Computed values

amorphous Hf2Si2O5N2 was studied in r2SCAN+rVV10 (remark: a learned potential made the glass), where its harmonic vibrational heat capacity per unit mass at 500 K equals 0.439 J/g·K and its harmonic vibrational heat capacity per unit mass at 600 K equals 0.461 J/g·K.